compound; case; theory; remark; result
H-covered Si(001)-(2×1) with rebonded SB step edges, apart from the reacting sites; "reaction C2H4(g) → C2H4* (addition to dangling bonds; one C atom bonds to each site) at the two atoms of the upper terrace's last dimer (bare Si and bare Si), 4.73 nm² cell"; transition-state theory on HSE06-D3(BJ)//r²SCAN+rVV10 with a CCSD(T) cluster correction; r2SCAN+rVV10 missed its lab check on barriers; "log₁₀ of the rate of crossing the barrier from the gas, per free site, in s⁻¹, at p = 1 Torr and T = 400 °C 2.5; log₁₀ of the rate of crossing the barrier from the gas, per free site, in s⁻¹, at p = 1 Torr and T = 600 °C 2.4; log₁₀ of the rate of crossing the barrier from the gas, per free site, in s⁻¹, at p = 1 Torr and T = 800 °C 2.3; log₁₀ of the rate of crossing the barrier from the gas, per free site, in s⁻¹, at p = 1 Torr and T = 1000 °C 2.3; log10 of the rate constant in s⁻¹ from the adsorbed state at 400 °C 11.8"
amorphous SiO2 at a free-OH density of 1.4 nm⁻²; ligand transfer O* + BBr3 → O-BBr2* + Br*, which hands Br to a top Si atom (originally bonded to 4 O), 1.45 nm² cell; transition-state theory on r²SCAN+rVV10; "not checked against measurements; one patch of a glass that a learned potential made; the site is in a strained three-membered ring; the surface is metastable, as it has a lower form"; "log10 of the rate per vacant site in s⁻¹ for barrier crossing from the gas phase, 1 Torr and 150 °C 2.9; log10 of the rate per vacant site in s⁻¹ for barrier crossing from the gas phase, 1 Torr and 250 °C 2.5; log10 of the rate per vacant site in s⁻¹ for barrier crossing from the gas phase, 1 Torr and 350 °C 2.3; log10 of the rate constant (s⁻¹) from the adsorbed state at 150 °C 9.0; log10 of the rate constant (s⁻¹) from the adsorbed state at 250 °C 9.6; log10 of the rate constant (s⁻¹) from the adsorbed state at 350 °C 10.1"
Ge(111) surface covered with adsorbed chlorine; "reaction BH3(g) + Cl* → BH2* + HCl(g) (exchange with a surface group; the two bonds swap partners) at a surface Ge atom, 1.25 nm² cell"; transition-state theory on rev-vdW-DF2//r²SCAN+rVV10; not checked against measurements; "log₁₀ of the rate of crossing the barrier from the gas, per free site, in s⁻¹, at p = 1 Torr and T = 300 °C -11.0; log₁₀ of the rate of crossing the barrier from the gas, per free site, in s⁻¹, at p = 1 Torr and T = 400 °C -9.1; log₁₀ of the rate of crossing the barrier from the gas, per free site, in s⁻¹, at p = 1 Torr and T = 500 °C -7.6"